Zn on the Ga site in GaC5NH5I3 (P-1) was studied in r²SCAN+rVV10, against HSE06's band edges, where its defect's deepest level, from the nearer band edge equals 1.23 eV, its defect's donor level, below the conduction-band bottom equals 3.65 eV, its defect's acceptor level, above the valence-band top equals 1.23 eV, its defect's classical barrier to capture equals 0.99 eV and its peak energy of the acceptor's emission equals 1.81 eV.
Within r²SCAN+rVV10, against HSE06's band edges, interstitial H in MgBe3Po2Te2 (P-4m2) is found to have a defect's deepest level, from the nearer band edge of 0.58 eV, a defect's donor level, below the conduction-band bottom of 1.81 eV, a defect's acceptor level, above the valence-band top of 0.58 eV and a formation energy of interstitial H⁺ at the valence-band top of 1.42 eV.
Within r²SCAN, against HSE06's band edges, As on the Se site in Zn4Se3S (P-43m) is found to have a defect's deepest level, from the nearer band edge of 0.80 eV, a defect's acceptor level, above the valence-band top of 0.80 eV and a peak energy of the acceptor's emission of 1.48 eV.
Interstitial H in Sb2TeSe2 (R3m) was studied in r²SCAN+rVV10, against HSE06's band edges, where its defect's deepest level, from the nearer band edge equals 0.31 eV, its defect's donor level, below the conduction-band bottom equals 0.33 eV, its defect's acceptor level, above the valence-band top equals 0.31 eV and its formation energy of interstitial H⁺ at the valence-band top equals 1.04 eV.